Calculated properties

PBEsol+D3(BJ) run on cubic AuLi2Sn (space group F-43m), biaxially strained by -1.2% in the (111) plane finished: density of states N(E) averaged over approximately EF ± 0.2 eV = 0.249 states/eV per atom, average electron speed at the Fermi level = 10.56 10⁵ m/s
GGA-PBEsol run on WC (space group P63mc) finished: density of states N(E) averaged over approximately EF ± 0.2 eV = 0.237 states/eV per atom, average electron speed at the Fermi level = 3.657 10⁵ m/s
r²SCAN run on trigonal MoN2W (space group P3m1), at a pressure of 6 GPa finished: density of states N(E) averaged over approximately EF ± 0.2 eV = 0.305 states/eV per atom
LDA run on rhombohedral CN3Zr6 (space group R3), uniaxial strain ∥ [0001]: +1.5% finished: density of states N(E) averaged over approximately EF ± 0.2 eV = 0.629 states/eV per atom
GGA-PBEsol run on hexagonal Co3MoRu3W (space group P-6m2) finished: density of states N(E) averaged over approximately EF ± 0.2 eV = 0.828 states/eV per atom
revPBE run on S2Se2VW, two-dimensional structure finished: density of states N(E) averaged over approximately EF ± 0.2 eV = 0.576 states/eV per atom
GGA-PBE run on Fe2CoPd (space group Imm2), on the lattice of Fe2CoNi finished: density of states N(E) averaged over approximately EF ± 0.2 eV = 1.023 states/eV per atom, average electron speed at the Fermi level = 2.579 10⁵ m/s, spin polarization near EF = -38.96 %, largest local magnetic moment (spin contribution) = 2.488 Bohr magnetons
GGA-PBE run on hexagonal Li2SiSn (space group P6_3/mmc), at a pressure of 2 GPa finished: density of states N(E) averaged over approximately EF ± 0.2 eV = 0.368 states/eV per atom